DFT results

Pt3NiAl4 (R3), +1% biaxial strain in the (0001) plane, other dimensions held by DFT-LDA -> density of states within about 0.2 eV of the Fermi level 0.193 states/eV per atom, energy relative to the unstrained cell 3.863 meV/atom, mean in-plane stress, positive in tension 4.447 GPa
BaYAu$_2$O$_5$ (#123) by DFT (PBEsol) -> density of states within about 0.2 eV of the Fermi level 0.368 states/eV per atom
Ge$_2$Au$_2$Te$_5$ (#164), fixed Ge$_2$Ga$_2$Te$_5$ cell by rev-vdW-DF2 (remark: doubtful) -> density of states within about 0.2 eV of the Fermi level 0.497 states/eV per atom
W3Ni2Al4 (C222), at 7.5 GPa by DFT (PBEsol) -> density of states within about 0.2 eV of the Fermi level 0.709 states/eV per atom